DFT results

* V4MoC4 (No. 14): r2SCAN meta-GGA volume 10.1 Å³ per atom
* InPSe2S2 (No. 5): HSE06+D3 calculated least direct gap 3.09 eV, calculated band gap with spin-orbit coupling 2.67 eV, density 4.11 g/cm³, energy above competing phases 27 meV/atom
* Cu15Al16RhTe16S16 (No. 1): B3LYP volume 24.0 Å³ per atom
* huanzalaite (magnesium wolframate): r2SCAN meta-GGA density 6.91 g/cm³, energy above competing phases -99 meV/atom, cohesive energy 6.15 eV/atom [experiment: density = 6.89 g/cm³]
* Ni8Zn3GeSi12 (No. 1): r2SCAN meta-GGA elongation of the equilibrium shape 1.02, flatness of the equilibrium shape 1.02, mean surface energy of the equilibrium shape 1.44 J/m², formation energy of a 5 nm particle -0.189 eV per atom, sphericity of the equilibrium shape 0.92
* (10-11) Nb6Ni16Ge3As4 surface (No. 166), treated as non-magnetic: r2SCAN meta-GGA surface energy 1.73 J/m²
* KScTe2 (R-3m): HSE06 hybrid DFT calculated least direct gap 2.24 eV, calculated band gap with spin-orbit coupling 1.23 eV
* (0001) Al2GeS4 surface (No. 157): HSE06, as a correction to r²SCAN+rVV10 (remark: from the mean of two unlike faces) ionisation energy by HSE06 at the most stable face 5.02 eV, electron affinity by HSE06 3.19 eV